According to r2SCAN-D4/SMD//B3LYP-D4 with 12 explicit outer waters, the aqueous half-reaction [FeF(H2O)5]²⁺ + e⁻ ⇌ [FeF(H2O)5]⁺ (remark: the method's mean absolute error on like measurements is 0.30 V) has a standard reduction potential vs. SHE of 0.43 V.
According to LC-ωPBE-D3(BJ)/SMD//B3LYP-D4 with no outer waters and a literature proton hydration energy, the aqueous half-reaction [Fe(NH3)2(H2O)4]³⁺ + e⁻ ⇌ [Fe(NH3)2(H2O)4]²⁺ (remark: the same calculation in ωB97M-V/SMD missed its lab check; the method's mean absolute error on like measurements is 0.44 V) has a standard reduction potential vs. SHE of 1.60 V.
At the ωB97M-V/SMD//B3LYP-D4 with no outer waters and a literature proton hydration energy level, the aqueous half-reaction [Cu(C2H3O2)2(H2O)3] + e⁻ ⇌ [Cu(C2H3O2)2]⁻ + 3 H2O (ligand, in any protonation state: acetate) (remark: this method missed its lab check; the method's mean absolute error on like measurements is 0.49 V) shows a standard reduction potential vs. SHE of 0.45 V.
At the ωB97M-V/C-PCM//B3LYP-D4 with no outer waters level, the aqueous half-reaction [RuF(OH)3(H2O)2] + H⁺ + e⁻ ⇌ [RuF(OH)2(H2O)3] (remark: the same calculation in ωB97M-V/SMD missed its lab check) shows a standard reduction potential vs. SHE of 0.70 V.